Crystal	Symmetry	System	Theory	Remark	Bulk modulus B0 [GPa]
ZrFeCoIn	F-43m, no. 216	-	PET-OMat-S (machine-learned potential)	-	142
CrPt₂Al	P4/mmm, no. 123	keeping the CrPt₂Ga lattice	r2SCAN	-	187
Au₅Zn₄Pb	P4/mmm, no. 123	-	PBEsol	-	114
AgF₂H	R-3m, no. 166	-	PET-MAD-S 1.6 (machine-learned potential)	-	46
AgZrPO₅	C2/c, no. 15	-	MACE-MPA-0 (machine-learned potential)	-	96
Cd₃Bi₂S₂Cl₈	C2/m, no. 12	-	SevenNet-l3i5+D3(BJ) (machine-learned potential)	-	32
Mn₄CuC₂As	P-6m2, no. 187	keeping the Mn₄AuC₂As lattice	r2SCAN	-	98
Na₂AuGaF₆	C2/m, no. 12	keeping the Ag₂AuGaF₆ lattice	PET-MAD-S 1.6 (machine-learned potential)	-	29
Rh₅TlAl₄	P4/mmm, no. 123	-	PBEsol	-	187
CrCu₃	I4/mmm, no. 139	-	LDA	-	172
ZrHf₂S	Cmcm, no. 63	-	r2SCAN	-	131
BaSn3O4	P-62c	-	r2SCAN	-	41
BeCd₅Se₆	P3m1, no. 156	-	SevenNet-l3i5 (machine-learned potential)	-	47
Ti₂PtNiGe₂	R3m, no. 160	-	PBEsol	-	162
Ti₂Co₃Al₂	R3m, no. 160	-	EAM (force field)	doubtful: it relaxed to a cell whose proportions differ from the given one's by over 8%	114
Sr₄MgZn₃Ge₄	C2/c, no. 15	-	PET-OMat-S (machine-learned potential)	-	38
NbRh₇	Fm-3m, no. 225	-	MACE-MPA-0 (machine-learned potential)	-	276
HfScIr2	Pm-3m	-	PBEsol	-	191
TiNbAl₆	Cmmm, no. 65	-	PBEsol	-	123
BaTiH₄	R-3m, no. 166	-	HISS	-	63
cobalt digermanide (CoGe₂)	I4/mcm, no. 140	-	r2SCAN	-	151
Cd2IrO4	P2/m	on the lattice of Mn2IrO4	r2SCAN	-	221
TiTaNiAl₅	P2, no. 3	-	PET-OMat-S (machine-learned potential)	-	125
sodium tetraselenophosphate (Na₃PSe₄)	Pmn2₁, no. 31	keeping the Ag₃PSe₄ lattice	PBEsol	-	32
PbMoSe4	P-1	-	PET-OMat-S (machine-learned potential)	doubtful: it relaxed to a cell whose proportions differ from the given one's by over 8%	21
V₄Pt₅Pd	P4/mmm, no. 123	-	PBEsol	-	263
PdCo2AsTe	P21/m	-	SevenNet-0 (machine-learned potential)	-	90
AgCu₃Au₃	I4mm, no. 107	-	EAM (force field)	-	135
PtNi₃Ge₂	P3m1, no. 156	-	PET-OMat-S (machine-learned potential)	-	159
LaAu₂Si₂	P4/nmm, no. 129	-	r2SCAN	-	117
Mg2HgC3N6	C2/m	-	PBEsol	-	97
D03 Fe₃Ga	Fm-3m, no. 225	-	PBEsol	-	203